Computed values

compound, space group, functional, D(E) averaged from about 0.4 eV below to about 0.4 eV above E_F [states/eV per atom], spin polarization around the Fermi energy [%], maximum atom-resolved spin moment [Bohr magnetons]
Ir2CoNi, I4/mmm, rev-vdW-DF2, 1.466, -10.51, 0.490